First-principles data

ωB97X-D3(BJ) run on gaseous CrOCl4⁻, doublet, anion of: tetrachlorooxochromium finished: Hirshfeld charge on the Cr atom = 0.51 e, Hirshfeld charge on the O atom = -0.23 e, Hirshfeld charge on each Cl atom = -0.32 e, Hirshfeld spin population on the Cr atom = 1.15, Hirshfeld spin population on the O atom = -0.18, Hirshfeld spin population on each Cl atom = 0.01
ωB97X-D3(BJ) run on gaseous CrO2F2⁻, doublet, anion of: difluorodioxochromium finished: Hirshfeld charge on the Cr atom = 0.64 e, Hirshfeld charge on each O atom = -0.45 e, Hirshfeld charge on each F atom = -0.37 e, Hirshfeld spin population on the Cr atom = 0.99, Hirshfeld spin population on each O atom = -0.04, Hirshfeld spin population on each F atom = 0.05
ωB97X-D3(BJ) run on gaseous CrI2⁺, sextet, rearranged, cation of: chromium diiodide finished: Hirshfeld charge on the Cr atom = 0.69 e, Hirshfeld charge on each I atom = 0.16 e, Hirshfeld spin population on the Cr atom = 4.16, Hirshfeld spin population on each I atom = 0.42
ωB97X-D3(BJ) run on gaseous CrI2, name: chromium diiodide finished: Hirshfeld charge on the Cr atom = 0.46 e, Hirshfeld charge on each I atom = -0.23 e, Hirshfeld spin population on the Cr atom = 3.96, Hirshfeld spin population on each I atom = 0.02
ωB97X-D3(BJ) run on gaseous CrO3⁻, doublet, anion of: chromium trioxide finished: Hirshfeld charge on the Cr atom = 0.55 e, Hirshfeld charge on each O atom = -0.52 e, Hirshfeld spin population on the Cr atom = 1.12, Hirshfeld spin population on each O atom = -0.04
ωB97X-D3(BJ) run on gaseous CrO3⁺, doublet, cation of: chromium trioxide finished: Hirshfeld charge on the Cr atom = 1.17 e, least positive Hirshfeld charge on one O atom = -0.09 e, most positive Hirshfeld charge on one O atom = 0.00 e, Hirshfeld spin population on the Cr atom = -0.36, lowest Hirshfeld spin population on one O atom = 0.19, highest Hirshfeld spin population on one O atom = 0.98
ωB97X-D3(BJ) run on gaseous CrCl3⁺, triplet, cation of: chromium trichloride finished: Hirshfeld charge on the Cr atom = 0.75 e, least positive Hirshfeld charge on one Cl atom = 0.07 e, most positive Hirshfeld charge on one Cl atom = 0.12 e, Hirshfeld spin population on the Cr atom = 2.13, lowest Hirshfeld spin population on one Cl atom = -0.13, highest Hirshfeld spin population on one Cl atom = 0.00
ωB97X-D3(BJ) run on gaseous CrS2, name: chromium disulfide finished: Hirshfeld charge on the Cr atom = 0.50 e, Hirshfeld charge on each S atom = -0.25 e, Hirshfeld spin population on the Cr atom = 3.23, Hirshfeld spin population on each S atom = -0.61
ωB97X-D3(BJ) run on gaseous CrOCl3, name: trichlorooxochromium finished: Hirshfeld charge on the Cr atom = 0.61 e, Hirshfeld charge on the O atom = -0.20 e, least positive Hirshfeld charge on one Cl atom = -0.15 e, most positive Hirshfeld charge on one Cl atom = -0.13 e, Hirshfeld spin population on the Cr atom = 0.98, Hirshfeld spin population on the O atom = -0.12
ωB97X-D3(BJ) run on gaseous CrF5, name: chromium pentafluoride finished: Hirshfeld charge on the Cr atom = 0.92 e, least positive Hirshfeld charge on one F atom = -0.23 e, most positive Hirshfeld charge on one F atom = -0.14 e, Hirshfeld spin population on the Cr atom = 0.93, lowest Hirshfeld spin population on one F atom = -0.03, highest Hirshfeld spin population on one F atom = 0.04
ωB97X-D3(BJ) run on gaseous CrI⁺, quintet, cation of: chromium monoiodide finished: Hirshfeld charge on the Cr atom = 0.83 e, Hirshfeld charge on the I atom = 0.17 e, Hirshfeld spin population on the Cr atom = 4.41, Hirshfeld spin population on the I atom = -0.41
ωB97X-D3(BJ) run on gaseous CrOCl⁻, quintet, anion of: chlorooxochromium finished: Hirshfeld charge on the Cr atom = 0.12 e, Hirshfeld charge on the O atom = -0.63 e, Hirshfeld charge on the Cl atom = -0.49 e, Hirshfeld spin population on the Cr atom = 3.98, Hirshfeld spin population on the O atom = -0.06, Hirshfeld spin population on the Cl atom = 0.08
ωB97X-D3(BJ) run on gaseous CrBr3, name: chromium tribromide finished: Hirshfeld charge on the Cr atom = 0.47 e, Hirshfeld charge on each Br atom = -0.16 e, Hirshfeld spin population on the Cr atom = 3.02, Hirshfeld spin population on each Br atom = -0.01
ωB97X-D3(BJ) run on gaseous CrH, name: chromium monohydride finished: Hirshfeld charge on the Cr atom = 0.22 e, Hirshfeld charge on the H atom = -0.22 e, Hirshfeld spin population on the Cr atom = 5.02, Hirshfeld spin population on the H atom = -0.02
ωB97X-D3(BJ) run on gaseous CrF4⁻, quartet, anion of: chromium tetrafluoride finished: Hirshfeld charge on the Cr atom = 0.61 e, least positive Hirshfeld charge on one F atom = -0.43 e, most positive Hirshfeld charge on one F atom = -0.38 e, Hirshfeld spin population on the Cr atom = 2.73, lowest Hirshfeld spin population on one F atom = 0.06, highest Hirshfeld spin population on one F atom = 0.08
ωB97X-D3(BJ) run on gaseous CrMe⁻, quintet, anion of: methylchromium finished: Hirshfeld charge on the Cr atom = -0.54 e, Hirshfeld charge on the methyl ligand = -0.46 e, Hirshfeld spin population on the Cr atom = 4.01, Hirshfeld spin population on the methyl ligand = -0.01